Formula  Symmetry  System  Theory  Valence band maximum below the vacuum level [eV]
AgCu3O2  I4132  (111) surface  r2SCAN+U  5.0